Simulation summary

crystal  symmetry  method  remark  result
Cu2ZnSiTe2S2  C2  r²SCAN  -  formation energy per atom -0.41 eV per atom
CoAl$_3$O$_6$  R3  r²SCAN  without LO-TO splitting  ω$_{max}$(Γ) 748 cm-1
Fe$_2$Zn  P$\bar{3}$m1  r²SCAN  -  formation energy per atom 0.03 eV per atom
BaCaDy$_4$O$_8$  Pmc2$_1$  PBE0  4f levels left out  calculated band gap 5.68 eV